Simulation summary

When Hf3ZrO8 (P-4m2) is calculated with r2SCAN, the lowest optical phonon at the zone centre (negative if imaginary) is 28.18 cm⁻¹, the mean lattice thermal conductivity at 300 K is 3.234 W/(m K), the lattice thermal conductivity across the c axis at 300 K is 3.503 W/(m K), the lattice thermal conductivity along the c axis at 300 K is 2.697 W/(m K) and the mean lattice thermal conductivity at 300 K with a single isotope of each element is 3.237 W/(m K).
When Mg₂Zn₂SeTe₃ (R3m, no. 160) (uniaxial strain ε = +1% along [112̄0]) is calculated with r2SCAN, the lowest optical phonon at the zone centre (negative if imaginary) is 32.07 cm⁻¹.